Calculated properties

compound, space group, theory, formation energy per atom [eV/atom]
VCrRu, "P3m1, trigonal", r2SCAN meta-GGA, -0.15
PdSnS4, "P2/m, monoclinic", r2SCAN+rVV10, -0.39
BaGaIrO6, P312, r2SCAN meta-GGA, -1.60
MgPd3B, "C2, monoclinic", r2SCAN meta-GGA, -0.48